Computed values

crystal  case  method  remark  segregation energy at the most stable site, relative to an interstitial site in bulk Mo (negative = favorable segregation) [eV]
B at the coincidence interface of Mo(110) with two sheets of graphene  one solute atom per 1.12 nm², matched at 16:22 surface cells, rotated by 6.2°, graphene strained by -0.1% and -2.6%  RPBE+D4  not checked against measurements; an idealized interface, with no sites tried inside the graphene; its dispersion energy is unsure; its electronic state is unsure  -1.64